Computed values

Q: What does DFT (r2SCAN) give for Mo3WPt4 (space group Fmm2)?
A: The theoretical band gap is 0.00 eV.

Q: What does GW (G₀W₀@HSE06) give for SrCaAg4Ge2S8 (space group P222)?
A: The theoretical band gap is 1.53 eV.

Q: What does rev-vdW-DF2 give for an atomically thin sheet of TeSe2 (space group R-3m) (2-layer) (remark: doubtful: the reference from which the result counts may be unsound)?
A: The electron affinity (EA) is 5.39 eV.

Task: estimate the DFT-PBEsol result for the MgIrO4 (001) surface (space group P21/c) (7.5 Å thick layer).
Answer: surface energy γ 1.40 J/m^2

Task: estimate the DFT (r2SCAN) result for neutral antisite strontium on the titanium sublattice in Sr2TiTaO6 (space group Fm-3m) (simulation box of 40 atoms).
Answer: density of states N(E) averaged over approximately E_F ± 0.4 eV 0.119 states/eV per atom

Task: estimate the BEEF-vdW result for LaCo (space group P21/m).
Answer: atomic volume 22.8 Å^3/atom

Q: What does DFT (r2SCAN) give for an oxygen atom occupying a nitrogen lattice site (next to 2 Ga and 2 In) in InGa4N5 (space group Imm2) (1 of 15 replaced)?
A: The a-axis length is 3.235 Å, the lattice parameter b is 16.37 Å, the cell parameter along the c axis is 4.618 Å, the average distance from the impurity site to the 4 nearest atoms is 2.096 Å and the volumetric strain based on volume per atom is 0.814 %.

Q: What does DFT-PBEsol give for the In3Al2P5 (100) surface (space group C2) (13.5 Å thick layer)?
A: The ionisation energy is 4.69 eV.